Calculated properties

At the r2SCAN meta-GGA level, monoclinic Ca$_3$Pd$_2$Ag$_4$ (space group C2/m) shows a permittivity at 633 nm (ε1) of -7.9 and a permittivity at 633 nm (ε2) of 7.6.
According to r2SCAN meta-GGA, orthorhombic VNiPt$_4$ (space group Cmmm) has a permittivity at 633 nm (ε1) of -16 and a permittivity at 633 nm (ε2) of 45.
At the r2SCAN meta-GGA level, Y3Mg3Ir2Ga (space group P-62m) shows a permittivity at 633 nm (ε1) of -4.7 and a permittivity at 633 nm (ε2) of 24.
At the r2SCAN meta-GGA level, tetragonal Mg$_2$TiIn$_4$ (space group I4/mmm) shows a permittivity at 633 nm (ε1) of -1.1 and a permittivity at 633 nm (ε2) of 32.